DFT results

compound	system	theory	remark	result
hydroxylated wurtzite ZnO(0001), with 5.6 bridging OH per nm²	O atom (in C3H10NOSn; bonded to H and Sn, and to Zn of the surface) of the adsorbed product of the step O-SnMe(NMe2)2* + H2O → O-SnMe(NMe2)(OH)* + HNMe2 (earlier: SnMe(NMe2)3 binds at O-H and loses NMe2 as HNMe2), coverage 0.92 per nm²	r2SCAN+rVV10	the slab has an unscreened polarization field; the product may have lower forms	bond length O-H 0.97 Å; bond length O-Sn 2.12 Å; bond length O-Zn (to the surface) 2.05 Å; height above the adsorbate-free surface's top heavy atom 0.6 Å
amorphous Ta2O5 with 4.7 OH per nm²	surface O atom (bonded to H and Ta, and to Al of the adsorbate; 2.2 Å below the adsorbate-free surface's top heavy atom) beside the adsorbed product of the step O-AlEt2* + H2O → O-AlEt(OH)* + C2H6 (earlier: AlEt3 monomer binds at O-H and loses Et as C2H6), coverage 0.79 per nm²	r2SCAN+rVV10	one small patch, and a learned potential made the glass; the surface is metastable, as it has a lower form; the product may have lower forms	bond length O-H 0.96 Å; bond length O-Ta 2.12 Å; bond length O-Al (to the adsorbate) 1.87 Å
hydrogen-free diamond(100) (2×1) symmetric-dimer surface	O atom (bonded to H and C; donating an H bond to O) of intact adsorbed acetylacetone (enol), coverage 0.99 × 10¹⁴ cm⁻²	r2SCAN+rVV10	at best metastable, as a reacted form is lower	bond length O-H 0.97 Å; bond length O-C 1.41 Å; hydrogen-bond length from H to its acceptor (donated to O) 1.78 Å; height above the adsorbate-free surface's top heavy atom 2.6 Å
silanol-terminated SiO2 (α-cristobalite, (101) face) with 4.9 single ≡Si–OH sites per nm²	surface O atom (bonded to H and Si, and to V of the adsorbate; level with the adsorbate-free surface's top heavy atom) beside the adsorbed product of the step O-VCl3* + H2O + H2O → O-VCl2(OH)* + HCl + H2O (earlier: VCl4 binds at O-H and loses Cl as HCl), coverage 0.61 × 10¹⁴ cm⁻²	r2SCAN+rVV10	the product may have lower forms	bond length O-H 0.97 Å; bond length O-Si 1.66 Å; bond length O-V (to the adsorbate) 2.25 Å
hydroxylated monoclinic ZrO2(-111), with 4.5 bridging OH per nm²	surface O atom (bonded to H and Zr, and to Al of the adsorbate; 0.4 Å above the adsorbate-free surface's top heavy atom) beside intact adsorbed AlMe2(OiPr), coverage 0.75 per nm²	r2SCAN+rVV10	a bond of the surface opens	bond length O-H 0.96 Å; bond length O-Zr 2.19 Å; bond length O-Al (to the adsorbate) 1.84 Å
clean monoclinic HfO2(001) surface	O atom (bonded to H and O, and to Hf of the surface) of intact adsorbed H2O2, coverage 0.95 × 10¹⁴ cm⁻²	r2SCAN+rVV10	the surface is metastable, as it has a lower form; at best metastable, as a reacted form is lower; a bond of the surface opens	bond length O-H 0.97 Å; bond length O-O 1.45 Å; bond length O-Hf (to the surface) 2.19 Å; height above the adsorbate-free surface's top heavy atom 1.1 Å
amorphous Al2O3 with 7.2 OH per nm²	O atom (bonded to H and P; accepting an H bond from O, donating an H bond to O) of intact adsorbed BuPO3H2, coverage 0.45 per nm²	r2SCAN+rVV10	one small patch, and a learned potential made the glass; the surface is metastable, as it has a lower form	bond length O-H 1.00 Å; bond length O-P 1.59 Å; hydrogen-bond length from H to its acceptor (accepted from O) 1.81 Å; hydrogen-bond length from H to its acceptor (donated to O) 1.69 Å; height above the adsorbate-free surface's top heavy atom -0.1 Å
(0001)-oriented hexagonal La2O3 with a hydroxylated surface carrying 10.0 OH sites per nm²	surface O atom (bonded to H and La, and to Al of the adsorbate; 1.1 Å above the adsorbate-free surface's top heavy atom) beside the adsorbed product of the step O-H* + O-AlMe(OiPr)* → (O)2Al(OiPr)* + CH4 (earlier: AlMe2(OiPr) monomer binds at O-H and loses Me as CH4), coverage 0.83 × 10¹⁴ cm⁻²	r2SCAN+rVV10	one of several forms of this termination; the surface is metastable, as it has a lower form; the product may have lower forms	bond length O-H 0.96 Å; bond length O-La 2.75 Å; bond length O-Al (to the adsorbate) 1.77 Å
hydroxylated anatase TiO2 (001) facet with 4.7 singly coordinated OH groups per nm²	surface O atom (bonded to H and 2 Ti; 1.2 Å below the adsorbate-free surface's top heavy atom) beside intact adsorbed Hf(OMe)4, coverage 0.78 × 10¹⁴ cm⁻²	r2SCAN+rVV10	the real surface's full reconstruction is left out	bond length O-H 0.97 Å; shortest bond length O-Ti 2.03 Å; longest bond length O-Ti 2.10 Å
pristine (010) facet of β-phase Ga2O3	surface O atom (bonded to H and 2 Ga; level with the adsorbate-free surface's top heavy atom) beside reacted HF (split into F (on Ga) and H (on O)), coverage 0.73 × 10¹⁴ cm⁻²	r2SCAN+rVV10	the surface is metastable, as it has a lower form; other products may be lower	bond length O-H 0.96 Å; shortest bond length O-Ga 1.88 Å; longest bond length O-Ga 2.06 Å
Ge(100)-(2×1) with two H atoms per dimer, one at each end	O atom (in HO3; bonded to H and O) of reacted O3 (turned into HO3 (with H from the slab, on Ge)), coverage 0.78 × 10¹⁴ cm⁻²	r2SCAN+rVV10	other products may be lower	bond length O-H 0.97 Å; bond length O-O 1.43 Å; height above the adsorbate-free surface's top heavy atom 2.8 Å
bare (111)-oriented platinum surface	O atom (in OH; bonded to H, and to Pt of the surface; accepting an H bond from O) of reacted H2O2 (split into 2 × OH (on Pt)), coverage 0.94 × 10¹⁴ cm⁻²	r2SCAN+rVV10	other products may be lower	bond length O-H 0.97 Å; bond length O-Pt (to the surface) 2.02 Å; hydrogen-bond length from H to its acceptor (accepted from O) 1.51 Å; height above the adsorbate-free surface's top heavy atom 2.0 Å